DFT results

NaLa2TaO6 in P21/c, +3% shear strain between [010] and [001]
functional: r2SCAN meta-GGA
E_strain: 2.605 meV/atom
σ_shear: 2.011 GPa

InSe, sheet, ε = +1.6% along the shortest lattice translation, zero transverse strain
functional: PET-OMAD-S+D3(BJ) (machine-learned potential)
E_strain: 1.329 meV/atom
in-plane uniaxial stress (+ tensile, − compressive): 0.786 N/m

Ga₄Al₂P₃As₃ in Pm, no. 6, [100] axis strained uniaxially by +1.2%
functional: GFN1-xTB (tight binding)
E_strain: 0.864 meV/atom
uniaxial normal stress (compression negative): 1.043 GPa

Cd₂Hg₂Te₃S in P1, no. 1, [001] axis strained uniaxially by -2%
functional: Stillinger-Weber (force field)
E_strain: 1.590 meV/atom
uniaxial normal stress (compression negative): -0.798 GPa

IrCu₇ in P4/mmm, no. 123, sheared by +1.8% between the [100] and [001] axes
functional: PET-OMat-S (machine-learned potential)
E_strain: 1.102 meV/atom
σ_shear: 1.610 GPa

KC₂N₂I in C2/m, no. 12, [010] axis strained uniaxially by +2%
functional: PET-OMat-S+D3(BJ) (machine-learned potential)
E_strain: 0.301 meV/atom
uniaxial normal stress (compression negative): 0.149 GPa

HfPt₂Se₅Te in P3m1, no. 156, (0001) plane strained biaxially by +1.5%
functional: r2SCAN+rVV10
E_strain: 5.076 meV/atom
half-trace of the in-plane stress tensor (compression negative): 2.217 GPa

Pd3In in Pm-3m, +0.8% uniaxial strain along [111]
functional: SevenNet-l3i5 (machine-learned potential)
E_strain: 0.521 meV/atom
uniaxial normal stress (compression negative): 1.254 GPa

TaSn₂PtS₈ in P2/m, no. 10, (001) plane strained biaxially by -1%
functional: r2SCAN+rVV10
E_strain: 2.302 meV/atom
half-trace of the in-plane stress tensor (compression negative): -1.755 GPa

thortveitite-type In₂Si₂O₇, [001] axis strained uniaxially by -0.8%
functional: r2SCAN meta-GGA
E_strain: 0.510 meV/atom
uniaxial normal stress (compression negative): -1.224 GPa

In₂Sn₇ in P3̄1m, no. 162, (0001) biaxial strain, ε∥ = +1%, ε⊥ = 0
functional: r2SCAN meta-GGA
remark: doubtful
E_strain: 2.284 meV/atom

B2 CoGa in Pm3̄m, no. 221, (111) plane strained biaxially by -0.75%
functional: PET-OMat-S (machine-learned potential)
E_strain: 1.450 meV/atom
half-trace of the in-plane stress tensor (compression negative): -2.608 GPa